First-principles data

1. rock-salt titanium nitride in Fm-3m, point defect v_N⁰, in the titanium-rich limit, using a cell of 32 atoms: PBE E_f -0.91 eV
2. Al3GaN4 in Pm-3m, point defect v_Ga⁰, relative to the pure elements, supercell of 32 atoms: LDA (remark: doubtful: it includes the strain energy of another functional's geometry) E_f 4.93 eV
3. Mg4CdZnO6 in P2/m, point defect v_O⁰ (site 3 of 4), relative to the pure elements, supercell of 24 atoms: LDA (remark: doubtful: it includes the strain energy of another functional's geometry) E_f 7.08 eV
4. Ru4GeSi3 in R3, point defect v_Ru⁰ (next to 1 Ge, 6 Ru and 6 Si), relative to the pure elements, supercell of 32 atoms: PBE E_f 1.48 eV
5. Co2Al5 in P63/mmc, neutral Al vacancy (next to 6 Al and 6 Co), 28-atom cell, Al-rich: PET-MAD-S 1.6 (machine-learned potential) E_f 2.09 eV
6. Ti3Zn3N in Fd-3m, neutral Zn vacancy (6-fold site), 28-atom cell, from the pure elements: PBEsol E_f 1.70 eV
7. RuCuAl4 in P4/mmm, point defect B_i⁰, relative to the pure elements, supercell of 24 atoms: TPSS (remark: doubtful: it includes the strain energy of another functional's geometry) E_f 0.09 eV
8. PdAu in R-3m, point defect H_i⁰, in the gold-rich limit, using a cell of 32 atoms: optB88-vdW (remark: doubtful: it includes the strain energy of another functional's geometry) E_f -0.13 eV
9. Y2Sc2InN5 in C2/m, neutral Sc-on-Y antisite, 30-atom cell, from the pure elements: PBE E_f -0.28 eV
10. InAlO3 in P63/mmc, point defect v_Al⁰, relative to the pure elements, supercell of 30 atoms: MACE-MPA-0 (machine-learned potential) E_f 11.17 eV
11. MoS2, neutral S vacancy in a sheet, under -2.4% of biaxial strain in its plane, 36-atom cell, S-rich: PET-OMat-S (machine-learned potential) E_f 2.63 eV
12. ScZnInO4 in R3m, point defect v_In⁰, relative to the pure elements, supercell of 28 atoms: r2SCAN E_f 9.28 eV
13. hexagonal GeSb2Te4 in R-3m, neutral Te-on-Ge antisite, 28-atom cell, from the pure elements: PBE E_f 0.21 eV
14. NiSbSe4 in P2/m, neutral Sb interstitial, 24-atom cell, from the pure elements: PBEsol E_f 1.13 eV
15. H2CdO2, neutral O vacancy in a sheet, 35-atom cell, from the pure elements: r2SCAN E_f 3.35 eV
16. Hf2SnS6, point defect v_S⁰ (next to 3 Hf) in a sheet, relative to the pure elements, supercell of 27 atoms: PBEsol E_f 2.68 eV
17. LiFeAs in P4/nmm, neutral Li vacancy, 24-atom cell, from the pure elements: PBEsol (remark: doubtful) E_f 1.50 eV
18. 2H-molybdenum diselenide, point defect Mo_Se⁰, in the molybdenum-rich limit, using a cell of 24 atoms: r²SCAN+rVV10 E_f 3.80 eV
19. Ba2ZrSnO6 in P4/mmm, point defect Zr_i⁰, relative to the pure elements, supercell of 30 atoms: SCAN (remark: doubtful: it includes the strain energy of another functional's geometry) E_f 4.97 eV
20. NaSb3F10 in P63, neutral Cu interstitial, 28-atom cell, from the pure elements: PBE E_f 2.72 eV
21. TiMoS4 in P-6m2, point defect Mo_Ti⁰, relative to the pure elements, supercell of 24 atoms: LDA (remark: doubtful: it includes the strain energy of another functional's geometry) E_f 1.43 eV
22. SiGe2N4 in P21/m, point defect v_Ge⁰ (site 2 of 2), relative to the pure elements, supercell of 28 atoms: PBE (remark: doubtful: it includes the strain energy of another functional's geometry) E_f 8.82 eV
23. TiGeSi2O8 in Immm, point defect Ti_Si⁰, relative to the pure elements, supercell of 36 atoms: MACE-MPA-0 (machine-learned potential) E_f -0.83 eV
24. LiRuZn2 in Fm-3m, point defect Ru_Li⁰, relative to the pure elements, supercell of 32 atoms: LDA (remark: doubtful: it includes the strain energy of another functional's geometry) E_f 0.93 eV
25. K2TaNbO6 in P4/mmm, point defect v_K⁰, relative to the pure elements, supercell of 30 atoms: PBEsol E_f 4.47 eV
26. YSc2In3N6 in P3m1, point defect v_In⁰ (site 1 of 3), relative to the pure elements, supercell of 36 atoms: SevenNet-0+D3(BJ) (machine-learned potential) E_f 1.58 eV
27. GeSi7 in P3m1, neutral Xe interstitial, 32-atom cell, Ge-rich: PBEsol E_f 6.67 eV
28. Zr3TiPt4Si4 in Pm, point defect Ti_Zr⁰ (next to 6 Pt, 5 Si, 2 Ti and 2 Zr), relative to the pure elements, supercell of 24 atoms: PBEsol E_f 0.55 eV
29. Ga2Al2P3Sb in R3m, point defect v_Sb⁰, relative to the pure elements, supercell of 32 atoms: PET-MAD-S 1.6+D3(BJ) (machine-learned potential) E_f 2.02 eV
30. GeSiCSn in P3m1, point defect Sn_i⁰, relative to the pure elements, supercell of 36 atoms: PBE E_f 4.43 eV
31. CuPt-ordered InGaSb2 in R3m, point defect Ga_Sb⁰ (next to 1 Ga and 3 In), relative to the pure elements, supercell of 28 atoms: PBEsol (remark: doubtful: it includes the strain energy of another functional's geometry) E_f 1.11 eV
32. Ti (titanium) in Fm-3m, point defect v_Ti⁰, relative to the pure elements, supercell of 27 atoms: GFN1-xTB (tight binding) E_f 0.69 eV; vs observed: Ti (P63/mmc): vacancy formation energy = 1.27 eV